TPSSh gives YRb3I6 in No. 148 a volume of 53.8 Å³ per atom.

vdW-DF2 gives SrNiCl6 in R-3m a volume of 25.3 Å³ per atom.